1. CdZnO2 [R3m], (11-20) surface, 10.1 Å film: GGA-PBE electron affinity (EA) 5.0 eV
2. tetragonal Li2GaPTe [P4/mmm, No. 123], silicon at the gallium position (SiGa), doped with 12.5% silicon: GGA-PBE lattice parameter along the a axis 3.623 Å, c lattice constant 7.750 Å, average distance from the dopant site to its 4 nearest neighbors 2.410 Å, ΔV_atom/V_atom -0.652 %
3. triclinic ZnCd3Se4O12 [P-1, No. 2]: HSE computed electronic band gap 4.8 eV
4. monoclinic gallium aluminum selenide (GaAlSe3) [Cc, No. 9]: PET-OMat-S (machine-learned potential) Hill shear modulus 13.48 GPa, Young's modulus (Voigt–Reuss–Hill average) 33.66 GPa, Poisson's ratio (Hill) 0.249, longitudinal acoustic velocity (polycrystalline average) 3.089 km s⁻¹, transverse sound velocity vt of the polycrystalline aggregate 1.786 km s⁻¹, elastic-constant Debye temperature TD 198.7 K